Computed values

| compound | space group | case | functional | remark | γ_surf [J/m²] |
|---|---|---|---|---|---|
| (110)-oriented ClKORb2 surface | Cmcm, orthorhombic | slab thickness = 7.9 Å | r2SCAN meta-GGA | - | 0.27 |
| (0001)-oriented Pd2Pt7 surface | P-31m, trigonal | slab thickness = 20.3 Å | r2SCAN meta-GGA | - | 1.58 |
| (11-20)-oriented C2InSnY4 surface | P-6m2, hexagonal | slab thickness = 8.9 Å | r2SCAN meta-GGA | - | 1.19 |
| (101)-oriented Al5Ni3Pt2 surface | P4/mmm, tetragonal | slab thickness = 5.8 Å | PET-OMAD-S (machine-learned potential) | - | 1.99 |
| (10-10)-oriented Ga2LaPd2Sc surface | P-3m1, trigonal | slab thickness = 15.4 Å | HSE03+SOC | doubtful: it includes the strain energy of another functional's geometry | 1.48 |
| (110)-oriented AgAs2 surface | P21/c, monoclinic | slab thickness = 11.9 Å | HSE06 hybrid DFT | doubtful: it includes the strain energy of another functional's geometry | 0.67 |
| BaAu2AgGa | I-4m2 | (100) surface, 6.7 Å film | PET-OMAD-S (machine-learned potential) | - | 0.73 |
| (010)-oriented Cl2Cs2F4Ti surface | C2/m, monoclinic | slab thickness = 13.7 Å | r2SCAN meta-GGA | doubtful: it includes the strain energy of another functional's geometry | 0.14 |
| (100)-oriented Ni5Pd7 surface | C2/m, monoclinic | slab thickness = 16.3 Å | SOGGA | doubtful: it includes the strain energy of another functional's geometry | 2.09 |
| (110)-oriented AlAu2Zn2 surface | Cmc21, orthorhombic | slab thickness = 12.5 Å | HSE12 | doubtful: it includes the strain energy of another functional's geometry | 1.08 |
| (001)-oriented F2O4Pb2Se surface | C2/c, monoclinic | slab thickness = 8.3 Å | SevenNet-0 (machine-learned potential) | - | 0.24 |
| Cr2GaC | R3m | (11-20) surface, 8.5 Å film | PET-OMat-S (machine-learned potential) | - | 2.31 |
| Ca3InN3 | Cmcm | (001) surface, 7.5 Å film | DFT (PBEsol) | - | 0.65 |
| HgZnS2 | Pmn21 | (110) surface, 10.6 Å film | MS1 | doubtful: it includes the strain energy of another functional's geometry | 0.46 |
| (11-20)-oriented AgLuSn surface | P63mc, hexagonal | slab thickness = 9.2 Å | optB88-vdW | doubtful: it includes the strain energy of another functional's geometry | 1.15 |
| (100)-oriented Li2S4SiZn surface | I-4, tetragonal | slab thickness = 11.1 Å | r²SCAN+D4 | - | 0.72 |
| (11-20)-oriented RhTiZn surface | P-3m1, trigonal | slab thickness = 6.5 Å | DFT (PBEsol) | - | 1.84 |
| Ag2In | Cmcm | (001) surface, 12.0 Å film | PET-OMat-S (machine-learned potential) | - | 0.50 |
| (001)-oriented B3TaV surface | Cmcm, orthorhombic | slab thickness = 6.1 Å | r2SCAN meta-GGA | - | 3.32 |
| (11-20)-oriented MoP4TaW2 surface | P-6m2, hexagonal | slab thickness = 6.5 Å | r2SCAN meta-GGA | - | 2.54 |
| (010)-oriented BaCaNi surface | P21/m, monoclinic | slab thickness = 8.3 Å | DFT (PBEsol) | - | 0.59 |
| (11-20)-oriented Cl6CsSnY surface | P312, trigonal | slab thickness = 10.8 Å | DFT (PBEsol) | - | 0.19 |
| (11-20)-oriented GeSc2Te surface | R3m, rhombohedral | slab thickness = 7.9 Å | MS-B86bl | doubtful: it includes the strain energy of another functional's geometry | 1.05 |
| (001)-oriented C2OTi6 surface | P42/mnm, tetragonal | slab thickness = 9.2 Å | MACE-MPA-0 (machine-learned potential) | - | 2.84 |
| (100)-oriented CoGe2Hf3 surface | Pnma, orthorhombic | slab thickness = 10.5 Å | PET-OMat-S (machine-learned potential) | - | 1.57 |
| (001)-oriented AgSb5Sn4 surface | I4/mmm, tetragonal | slab thickness = 15.0 Å | PET-OMat-S (machine-learned potential) | - | 0.21 |
| (11-20)-oriented Ga4MgYb surface | P-6m2, hexagonal | slab thickness = 8.7 Å | DFT (PBEsol) | - | 1.08 |
| (001)-oriented SbSe8V4 surface | F-43m, cubic | slab thickness = 5.1 Å | HSE06 hybrid DFT | doubtful: it includes the strain energy of another functional's geometry | 0.11 |
| Mg3Y2Au4 | P-3m1 | (10-10) surface, 8.2 Å film | HSE06 hybrid DFT | doubtful: it includes the strain energy of another functional's geometry | 1.03 |
| LaAuZn2Si | Imm2 | (010) surface, 12.7 Å film | DFT (PBEsol) | - | 1.29 |
| MgV2Se4 | C2/m | (010) surface, 6.8 Å film | PET-OMat-S (machine-learned potential) | - | 0.49 |
| (001)-oriented FO3PSr surface | P21/c, monoclinic | slab thickness = 6.9 Å | r²SCAN+D3(BJ)-ATM | - | 0.45 |